rev-vdW-DF2 run on formation of Mo(NH3)Cl4* and Cl* from Mo(NH3)Cl5* on the Mo/N-terminated β-Mo2N(001) slab (remark: this method missed its lab check; further bonds break past the saddle) finished: activation energy (Ea) relative to the adsorbed reactant state = 0.59 eV
optB88-vdW//rev-vdW-DF2 run on reaction Al(N(CH3)2)* → Al* + N(CH3)2* on Al/Ni-terminated NiAl(110) precovered with 6.4 O per nm², 0.94 nm² cell (remark: the same calculation in rev-vdW-DF2 missed its lab check on clean surfaces' barriers; the surface itself rearranges; the search may have missed a lower arrangement of the layer) finished: activation energy (Ea) relative to the adsorbed reactant state = 1.36 eV, reverse activation energy relative to the separately adsorbed products = 0.67 eV, ΔΔE_TS (covered − clean, each vs. gas phase) = -0.57 eV
rev-vdW-DF2 run on CHCHCCHC* → CHCCCHC* + H* on C49 TiSi2(021) (Si-terminated, a < c < b setting) (remark: this method missed its lab check; the saddle has no imaginary mode on a rigid slab) finished: activation energy (Ea) relative to the adsorbed reactant state = 1.91 eV
rev-vdW-DF2 run on reaction Rh(acac)(cod)* → Rh(cod)* + acac* on Rh(111) precovered with 10.2 H per nm², 1.57 nm² cell, acac: acetylacetonate, cod: 1,5-cyclooctadiene (remark: this method missed its lab check on clean surfaces' barriers; DFT didn't follow the whole path) finished: activation energy (Ea) relative to the adsorbed reactant state = 0.37 eV
rev-vdW-DF2 run on decomposition of surface-bound Ru(C2H4)Cl3 to surface-bound RuCl3 and C2H4 on aluminum-terminated RuAl(100) (remark: this method missed its lab check; the program warned about an electronic state) finished: activation energy (Ea) relative to the adsorbed reactant state = 1.45 eV
rev-vdW-DF2 run on reaction Ru(cymene)(chd)* → Ru(cyclo[C(CH(CH2)(CH3))CHCHC(CH3)CHCH])(chd)* + H* on Ru(10-15), chd: 1,3-cyclohexadiene, cymene: p-cymene (remark: this method missed its lab check) finished: activation energy (Ea) relative to the adsorbed reactant state = 0.70 eV, Ea,app (from the gas-phase reactant) = -4.97 eV
optB88-vdW//rev-vdW-DF2 run on decomposition of adsorbed SiI3 to adsorbed SiI2 and adsorbed I on silicon-terminated TiSi(210) (indexed with b < c < a) (remark: the same calculation in rev-vdW-DF2 missed its lab check; an adsorbate has partly split; further bonds break past the saddle) finished: activation energy (Ea) relative to the adsorbed reactant state = 0.05 eV
rev-vdW-DF2 run on MoOCl3* → MoCl3* + O* on Mo(110) (remark: this method missed its lab check; it probably has a faster way to split; further bonds break past the saddle) finished: activation energy (Ea) relative to the adsorbed reactant state = 0.57 eV, Ea,app (from the gas-phase reactant) = -4.80 eV
r²SCAN+rVV10//rev-vdW-DF2 run on dissociation of adsorbed AlHI into AlI* and H* on Al-terminated Al3Ta(110) (remark: the same calculation in rev-vdW-DF2 missed its lab check; the top lies below the separated reactants or products) finished: activation energy (Ea) relative to the adsorbed reactant state = 0.52 eV
optB88-vdW//rev-vdW-DF2 run on the reaction Al(CH3CH(CH2)CH3)(N(CH3)2)* → Al(CH3CH(CH2)CH3)* + N(CH3)2* on Al/Sc-terminated Al3Sc(111) (remark: the same calculation in rev-vdW-DF2 missed its lab check) finished: activation energy (Ea) relative to the adsorbed reactant state = 0.73 eV
optB88-vdW//rev-vdW-DF2 run on the reaction SiH3N(C(CH3)(NCH3))(CH3)* → SiH2N(C(CH3)(NCH3))(CH3)* + H* on Ni-terminated δ-Ni2Si(100) (axes b < a < c) (remark: the same calculation in rev-vdW-DF2 missed its lab check; it probably has a faster way to split) finished: activation energy (Ea) relative to the adsorbed reactant state = 0.02 eV, Ea,app (from the gas-phase reactant) = -2.71 eV
RPBE//rev-vdW-DF2 run on splitting of SiH2OH* into co-products SiH2* and OH* on the (110) face of tungsten finished: activation energy (Ea) relative to the adsorbed reactant state = 0.82 eV